Calculated properties

Within PET-MAD-S 1.6 (machine-learned potential), Au$_\text{Pd}$ (next to 8 Pd and 4 Ta) in TaPd$_7$ [C2/m, No. 12] (1/28 substitution) is found to have a ΔE$_{sub}$ of 0.57 eV.

Ga$_\text{Al}$ (next to 8 Al, 1 Cu, 2 Ti and 1 W) in Ti$_2$WCuAl$_8$ [Amm2, No. 38] (1/24 substitution) was studied in r2SCAN meta-GGA, where its ΔE$_{sub}$ equals 0.11 eV.

Within DFT (PBEsol), Ru$_\text{Ge}$ in Zr$_3$GeO$_8$ [I-42m, No. 121] (1/4 substitution) is found to have a ΔE$_{sub}$ of 4.20 eV.

Bi$_\text{Si}$ in Ti$_2$SiN [P6$_3$/mmc, No. 194] (1/8 substitution) was studied in r2SCAN+SOC, where its ΔE$_{sub}$ equals 2.47 eV.

Within DFT (PBEsol), In substituting for Ga (site 1 of 4) in Ga6P2As3Sb [Pmm2] (1 in 12) is found to have a ΔE$_{sub}$ of 0.41 eV.

Al substituting for Sn in Mg7Sn [I4/mmm] (1 in 9) was studied in DFT-LDA (remark: doubtful: it includes the strain energy of another functional's geometry), where its ΔE$_{sub}$ equals 0.64 eV.

Within rev-vdW-DF2, Cu$_\text{Nb}$ in Nb$_3$Te$_4$ [P6$_3$/m, No. 176] (1/12 substitution) (remark: doubtful: it includes the strain energy of another functional's geometry) is found to have a ΔE$_{sub}$ of 1.22 eV.

Sb$_\text{Ge}$ in HfGe$_2$SiO$_8$ [C2/m, No. 12] (1/4 substitution) was studied in r2SCAN meta-GGA (remark: doubtful), where its ΔE$_{sub}$ equals 2.94 eV.

Pt$_\text{Ru}$ in YRuIn$_3$ [Pm-3m, No. 221] (1/6 substitution) was studied in SOGGA (remark: doubtful: it includes the strain energy of another functional's geometry), where its ΔE$_{sub}$ equals -1.12 eV.

P substituting for Si (site 4 of 8) in SnGeSi4 [Pm] (1 in 16) was studied in r2SCAN meta-GGA, where its ΔE$_{sub}$ equals 0.45 eV.

In$_\text{Sn}$ in HgSnAs$_2$ [I-42d, No. 122] (1/8 substitution) was studied in r2SCAN meta-GGA, where its ΔE$_{sub}$ equals -0.04 eV.

Within OFR2, N$_\text{C}$ (3-fold site) in Y$_2$Cr$_2$C$_3$ [C2/m, No. 12] (1/12 substitution) (remark: doubtful: it includes the strain energy of another functional's geometry) is found to have a ΔE$_{sub}$ of -1.61 eV.

Within SevenNet-0 (machine-learned potential), Mn$_\text{Cu}$ (site 1 of 2) in YbCu$_2$ [P6$_3$/mmc, No. 194] (1/24 substitution) is found to have a ΔE$_{sub}$ of 1.04 eV.

Cu$_\text{Cd}$ (site 1 of 3) in Cd$_3$HgZnS$_5$ [P1, No. 1] (1/9 substitution) was studied in r2SCAN meta-GGA, where its ΔE$_{sub}$ equals 1.64 eV.

Within DFT (PBEsol), Al substituting for Si in TiPdSi [Pnma] (1 in 8) is found to have a ΔE$_{sub}$ of 1.10 eV.

Bi$_\text{Se}$ (next to 2 Ge and 1 Sn) in a sheet of ordered Sn$_{0.5}$Ge$_{0.5}$Se (1/16 substitution) was studied in HSE06 hybrid DFT (remark: doubtful: it relaxed to a cell whose proportions differ from the given one's by over 8%), where its ΔE$_{sub}$ equals 1.83 eV.

Within mBEEF, Si substituting for C in Y2CI2 [R-3m] (1 in 7) (remark: doubtful: it includes the strain energy of another functional's geometry) is found to have a ΔE$_{sub}$ of -0.24 eV.

Pb$_\text{P}$ (next to 2 P) in HgP$_2$ [P4$_3$2$_1$2, No. 96] (1/32 substitution) was studied in MS-PBEl (remark: doubtful: it includes the strain energy of another functional's geometry), where its ΔE$_{sub}$ equals 1.40 eV.

Pd$_\text{Ni}$ in Ni$_3$ZnSi$_2$ [P6/mmm, No. 191] (1/18 substitution) was studied in r2SCAN meta-GGA, where its ΔE$_{sub}$ equals 0.23 eV.

N substituting for O (next to 4 Mg and 2 Zn) in MgZnO2 [P2/m] (1 in 16) was studied in MACE-MPA-0+D3(BJ) (machine-learned potential), where its ΔE$_{sub}$ equals 4.45 eV.

Au$_\text{Hg}$ in HgCr$_2$Se$_4$ [I4$_1$/amd, No. 141] (1/4 substitution) was studied in DFT (PBEsol), where its ΔE$_{sub}$ equals 0.48 eV.

Cu$_\text{Ni}$ in V$_2$NiSi$_2$ [C2/m, No. 12] (1/6 substitution) was studied in optB86b-vdW (remark: doubtful: it includes the strain energy of another functional's geometry), where its ΔE$_{sub}$ equals 1.05 eV.

Within r2SCAN+rVV10, N$_\text{S}$ (site 6 of 10) in ZrTi$_2$Sn$_2$S$_{10}$ [P3m1, No. 156] (1/30 substitution) is found to have a ΔE$_{sub}$ of 2.79 eV.

Mg$_\text{Cu}$ (site 1 of 2) in BaCu$_3$O$_4$ [Cmmm, No. 65] (1/12 substitution) was studied in DFT (PBEsol), where its ΔE$_{sub}$ equals -3.15 eV.